First-principles data

Compound & System & Functional & Remark & Cu-Se distance (Cu with 6 neighbors) [Å] & In-Se distance (In with 6 neighbors) [Å] \\
\hline
CuInP2S6-type monolayer of CuInP2Se6 & uniform polarization reversal at fixed lattice, at the transition state & r²SCAN+rVV10 & not checked against measurements & 2.68 & 2.79 \\